First-principles data

Compound; Symmetry; System; Functional; Remark; Lowest principal component of the activation elastic dipole tensor, transition state minus the orientation average of the ground state (positive if the crystal expands) [eV]; Intermediate principal value of the saddle-point elastic dipole tensor relative to the orientation-averaged ground state (positive = expansive) [eV]; ΔP_max, largest principal elastic dipole of the transition state after subtracting the orientation-averaged ground-state dipole (positive for dilatation of the crystal) [eV]
o-HfO₂; Pca2₁, #29; Sᵢ diffusion, path: the lowest for long-range travel along one line, charge +2; HSE06; "a rival form or path lies close; not checked against measurements"; -5.3; 1.9; 20.6